Simulation summary

| Crystal | Symmetry | Method | Result |
|---|---|---|---|
| La8Co3Ru | Cm, monoclinic | r2SCAN meta-GGA | electrons per atom (filled shells, La 5d) 2.2; band centre from the Fermi level (filled shells, La 5d) -1.68 eV; electrons per atom (filled shells, La 4f) 0.2; band centre from the Fermi level (filled shells, La 4f) -1.60 eV; electrons per atom (filled shells, Co 3d) 8.0; band centre from the Fermi level (filled shells, Co 3d) -1.88 eV |
| LaPt3Ga6 | P21/m | r2SCAN meta-GGA | electrons per atom (filled shells, Ga 4s) 1.1; band centre from the Fermi level (filled shells, Ga 4s) -6.82 eV; electrons per atom (filled shells, Ga 4p) 2.0; band centre from the Fermi level (filled shells, Ga 4p) -3.75 eV |
| Pd4InSi | Pnma | r2SCAN meta-GGA | electrons per atom (filled shells, Si 3p) 2.6; band centre from the Fermi level (filled shells, Si 3p) -4.58 eV |
| RhCuIn2 | P4/mmm | r2SCAN meta-GGA | electrons per atom (filled shells, Rh 4d) 8.6; band centre from the Fermi level (filled shells, Rh 4d) -2.41 eV; electrons per atom (filled shells, Cu 3d) 9.7; band centre from the Fermi level (filled shells, Cu 3d) -3.47 eV; electrons per atom (filled shells, In 5s) 1.0; band centre from the Fermi level (filled shells, In 5s) -6.85 eV |
| Sc2Al3Ge | R-3m, rhombohedral | r2SCAN meta-GGA | electrons per atom (filled shells, Ge 4p) 3.1; band centre from the Fermi level (filled shells, Ge 4p) -4.04 eV |
| Rb2CePd3S6 | Fmmm, orthorhombic | r2SCAN+rVV10 | electrons per atom (filled shells, Rb 4p) 6.0; band centre from the valence band top (filled shells, Rb 4p) -10.30 eV; electrons per atom (filled shells, Ce 5d) 2.2; electrons per atom (filled shells, Ce 4f) 1.0; band centre from the valence band top (filled shells, Ce 4f) -0.84 eV; electrons per atom (filled shells, Pd 4d) 8.8 |
| BiFeO3 | Pm | r2SCAN+U | electrons per atom (filled shells, Bi 6s) 1.8; band centre from the valence band top (filled shells, Bi 6s) -8.42 eV; electrons per atom (filled shells, Bi 6p) 1.4; band centre from the valence band top (filled shells, Bi 6p) -3.49 eV; electrons per atom (filled shells, Fe 3d) 5.7; band centre from the valence band top (filled shells, Fe 3d) -5.27 eV |
| Sr3ScZn4 | P4/mmm, tetragonal | r2SCAN meta-GGA | electrons per atom (filled shells, Sc 3d) 2.1; band centre from the Fermi level (filled shells, Sc 3d) -1.29 eV; electrons per atom (filled shells, Zn 3d) 10; band centre from the Fermi level (filled shells, Zn 3d) -7.23 eV |
| SrIn3Al | I4mm, tetragonal | r2SCAN meta-GGA | electrons per atom (filled shells, In 5s) 1.1; band centre from the Fermi level (filled shells, In 5s) -5.86 eV; electrons per atom (filled shells, In 5p) 2.2; band centre from the Fermi level (filled shells, In 5p) -3.11 eV; electrons per atom (filled shells, Al 3p) 2.4; band centre from the Fermi level (filled shells, Al 3p) -3.12 eV |
| Y2Au4ZnSi3 | P-4m2, tetragonal | r2SCAN meta-GGA | electrons per atom (filled shells, Y 4d) 2.2; band centre from the Fermi level (filled shells, Y 4d) -2.73 eV; electrons per atom (filled shells, Au 5d) 9.6; band centre from the Fermi level (filled shells, Au 5d) -5.82 eV; electrons per atom (filled shells, Zn 3d) 10; band centre from the Fermi level (filled shells, Zn 3d) -7.67 eV |
| KPrCr2O8 | P-3m1, trigonal | r2SCAN meta-GGA | electrons per atom (filled shells, K 3p) 6.0; band centre from the valence band top (filled shells, K 3p) -10.84 eV; electrons per atom (filled shells, Pr 5d) 1.1; band centre from the valence band top (filled shells, Pr 5d) -2.61 eV; electrons per atom (filled shells, Cr 3d) 3.9; band centre from the valence band top (filled shells, Cr 3d) -3.40 eV |
| Ba3CaPt2O9 | C2/c, monoclinic | r2SCAN meta-GGA | electrons per atom (filled shells, Ba 5p) 5.9; band centre from the Fermi level (filled shells, Ba 5p) -11.49 eV; electrons per atom (filled shells, Pt 5d) 7.3; band centre from the Fermi level (filled shells, Pt 5d) -4.63 eV; electrons per atom (filled shells, O 2p) 5.1; band centre from the Fermi level (filled shells, O 2p) -2.78 eV |
| ordered SrAu2Sn1.5Ge0.5 | P-4m2, tetragonal | r2SCAN meta-GGA | electrons per atom (filled shells, Ge 4s) 1.8; band centre from the Fermi level (filled shells, Ge 4s) -8.08 eV; electrons per atom (filled shells, Ge 4p) 3.0; band centre from the Fermi level (filled shells, Ge 4p) -3.10 eV |
| Y3InGa | Fmm2, orthorhombic | r2SCAN meta-GGA | electrons per atom (filled shells, Ga 4s) 1.2; band centre from the Fermi level (filled shells, Ga 4s) -5.99 eV; electrons per atom (filled shells, Ga 4p) 2.6; band centre from the Fermi level (filled shells, Ga 4p) -1.38 eV |
| Eu3Mn2CmO8 | Amm2, orthorhombic | r2SCAN+U | electrons per atom (filled shells, Eu 5d) 1.0; band centre from the Fermi level (filled shells, Eu 5d) -4.25 eV; electrons per atom (filled shells, Eu 4f) 6.6; band centre from the Fermi level (filled shells, Eu 4f) -0.41 eV; electrons per atom (filled shells, Mn 3d) 5.0; band centre from the Fermi level (filled shells, Mn 3d) -4.46 eV |
| Li2PbSiSeS3 | Cm | r2SCAN meta-GGA | electrons per atom (filled shells, Pb 6s) 1.9; band centre from the valence band top (filled shells, Pb 6s) -7.09 eV; electrons per atom (filled shells, Pb 6p) 1.4; electrons per atom (filled shells, Si 3p) 2.2; electrons per atom (filled shells, Se 4p) 4.8; band centre from the valence band top (filled shells, Se 4p) -1.80 eV |
| SrAl3CmO7 | Cmm2, orthorhombic | r2SCAN meta-GGA | electrons per atom (filled shells, O 2p) 5.2; band centre from the valence band top (filled shells, O 2p) -2.45 eV |
| RbHgCl2F | P21/m, monoclinic | r2SCAN+rVV10 | electrons per atom (filled shells, F 2p) 5.7; band centre from the valence band top (filled shells, F 2p) -2.29 eV |
| Rb4LiPu3O12 | I4/m | r2SCAN+U | electrons per atom (filled shells, O 2p) 4.6; band centre from the valence band top (filled shells, O 2p) -2.46 eV |
| Ba3In4Sn2 | C2/m, monoclinic | r2SCAN meta-GGA | electrons per atom (filled shells, Ba 5p) 6.0; band centre from the Fermi level (filled shells, Ba 5p) -14.03 eV; electrons per atom (filled shells, In 5s) 1.2; band centre from the Fermi level (filled shells, In 5s) -5.70 eV; electrons per atom (filled shells, In 5p) 2.5; band centre from the Fermi level (filled shells, In 5p) -2.25 eV |
| Li4MgCo3O8 | C2/m | r2SCAN+U | electrons per atom (filled shells, Co 3d) 7.1; band centre from the valence band top (filled shells, Co 3d) -2.78 eV; electrons per atom (filled shells, O 2p) 5.1; band centre from the valence band top (filled shells, O 2p) -3.20 eV |
| Rh3Al | P63/mmc | r2SCAN meta-GGA | electrons per atom (filled shells, Rh 4d) 8.3; band centre from the Fermi level (filled shells, Rh 4d) -2.80 eV; electrons per atom (filled shells, Al 3p) 2.1; band centre from the Fermi level (filled shells, Al 3p) -3.97 eV |
| Ca3Pt2Ga2 | Pbcm, orthorhombic | r2SCAN meta-GGA | electrons per atom (filled shells, Pt 5d) 9.2; band centre from the Fermi level (filled shells, Pt 5d) -3.36 eV; electrons per atom (filled shells, Ga 4s) 1.5; band centre from the Fermi level (filled shells, Ga 4s) -6.35 eV; electrons per atom (filled shells, Ga 4p) 2.9; band centre from the Fermi level (filled shells, Ga 4p) -2.24 eV |
| ZrTi2Ni4As4 | Pm, monoclinic | r2SCAN meta-GGA | electrons per atom (filled shells, Zr 4d) 3.2; band centre from the Fermi level (filled shells, Zr 4d) -3.18 eV; electrons per atom (filled shells, Ti 3d) 3.0; band centre from the Fermi level (filled shells, Ti 3d) -2.35 eV; electrons per atom (filled shells, Ni 3d) 8.9; band centre from the Fermi level (filled shells, Ni 3d) -2.37 eV |